According to r2SCAN, the B interstitial (B_{i}) in Mg4Bi2O9 (P-3c1) (remark: with the framework broken) has a binding energy of one added B atom of 3.18 eV. According to r2SCAN, the B interstitial (B_{i}) in Ga2Ta3N (P4132) has a binding energy of one added B atom of -3.06 eV, a volume that one added B atom takes up of 10.5 Å³ and a change of the cell's net moment with one B atom added of 0.00 μB. At the r²SCAN+rVV10 level, the B interstitial (B_{i}) in ordered Mg0.2Zn0.8Te (P3m1) (remark: with the framework broken) shows a binding energy of one added B atom of -3.89 eV. At the r2SCAN level, the B interstitial (B_{i}) in RhTi3N (Cmcm) shows a binding energy of one added B atom of -0.70 eV, a volume that one added B atom takes up of 9.4 Å³ and a change of the cell's net moment with one B atom added of 0.00 μB. At the r2SCAN level, the B interstitial (B_{i}) in GaTi4N2 (Cmcm) shows a binding energy of one added B atom of -2.29 eV, a volume that one added B atom takes up of 8.9 Å³ and a change of the cell's net moment with one B atom added of 0.00 μB. At the r2SCAN level, the B interstitial (B_{i}) in Al19Co6 (C2/m) shows a binding energy of one added B atom of -1.19 eV, a volume that one added B atom takes up of 1.0 Å³ and a change of the cell's net moment with one B atom added of 0.00 μB. According to r2SCAN, interstitial B in Ta4GaC3 (P63/mmc) has a binding energy of one added B atom of -1.90 eV, a volume that one added B atom takes up of 7.6 Å³ and a change of the cell's net moment with one B atom added of 0.00 μB. According to r2SCAN, the B interstitial (B_{i}) in Al4ZnNi2La (Immm) has a binding energy of one added B atom of -1.07 eV, a volume that one added B atom takes up of 10.7 Å³ and a change of the cell's net moment with one B atom added of 0.00 μB. At the r2SCAN level, interstitial B in Hf2TiN3 (I4/mmm) (remark: with one N atom pushed out of its site) shows a binding energy of one added B atom of -3.23 eV and a volume that one added B atom takes up of 11.8 Å³. At the r2SCAN level, interstitial B in MgCdO2 (R-3m) (remark: may include the filling of a band) shows a binding energy of one added B atom of -3.09 eV. At the r2SCAN level, the B interstitial (B_{i}) in ordered TiGe0.5Si1.5 (Pmmn) shows a binding energy of one added B atom of -2.01 eV, a volume that one added B atom takes up of 12.7 Å³ and a change of the cell's net moment with one B atom added of 0.00 μB. According to r2SCAN, the B interstitial (B_{i}) in TaTi2C2 (C2/c) has a binding energy of one added B atom of 1.25 eV, a volume that one added B atom takes up of 3.5 Å³ and a change of the cell's net moment with one B atom added of 0.00 μB. According to r2SCAN, interstitial B in Sc5HfN4 (C2/m) has a binding energy of one added B atom of 0.57 eV, a volume that one added B atom takes up of 6.7 Å³ and a change of the cell's net moment with one B atom added of 0.00 μB. According to r2SCAN, the B interstitial (B_{i}) in Hf5N4 (R-3m) has a binding energy of one added B atom of 1.93 eV, a volume that one added B atom takes up of 6.6 Å³ and a change of the cell's net moment with one B atom added of 0.00 μB. According to r2SCAN, the B interstitial (B_{i}) in Al3Ni2Er (P6/mmm) (remark: 4f moments left out) has a binding energy of one added B atom of -1.05 eV, a volume that one added B atom takes up of 3.4 Å³ and a change of the cell's net moment with one B atom added of 0.00 μB. At the r2SCAN level, the B interstitial (B_{i}) in CrP2 (C2/m) shows a binding energy of one added B atom of -2.27 eV, a volume that one added B atom takes up of 8.1 Å³ and a change of the cell's net moment with one B atom added of 0.00 μB. According to r2SCAN, interstitial B in Ni5Ge3 (C2/c) has a binding energy of one added B atom of -1.14 eV, a volume that one added B atom takes up of 11.0 Å³ and a change of the cell's net moment with one B atom added of 0.00 μB. According to r2SCAN, the B interstitial (B_{i}) in MoHfC2 (R3m) has a binding energy of one added B atom of -1.61 eV, a volume that one added B atom takes up of 3.9 Å³ and a change of the cell's net moment with one B atom added of 0.00 μB. According to r2SCAN, the B interstitial (B_{i}) in Al4Zr2C5 (R-3m) has a binding energy of one added B atom of 0.87 eV, a volume that one added B atom takes up of -0.3 Å³ and a change of the cell's net moment with one B atom added of 0.00 μB. At the PBEsol level, the B interstitial (B_{i}) in WRh2O6 (P42/mnm) shows a binding energy of one added B atom of 0.92 eV, a volume that one added B atom takes up of 9.5 Å³ and a change of the cell's net moment with one B atom added of 0.76 μB. At the r2SCAN level, the B interstitial (B_{i}) in PdGe64 (R-3m) shows a binding energy of one added B atom of -3.11 eV, a volume that one added B atom takes up of 16.1 Å³ and a change of the cell's net moment with one B atom added of 0.00 μB. According to r2SCAN, interstitial B in Zr6N5 (C2/m) has a binding energy of one added B atom of 1.09 eV, a volume that one added B atom takes up of 4.6 Å³ and a change of the cell's net moment with one B atom added of 0.00 μB. At the r2SCAN level, the B interstitial (B_{i}) in CrB-type YSi shows a binding energy of one added B atom of -1.59 eV, a volume that one added B atom takes up of 8.9 Å³ and a change of the cell's net moment with one B atom added of 0.00 μB. At the r2SCAN level, the B interstitial (B_{i}) in MAX-phase GaMo2C shows a binding energy of one added B atom of -1.21 eV, a volume that one added B atom takes up of 8.6 Å³ and a change of the cell's net moment with one B atom added of 0.00 μB.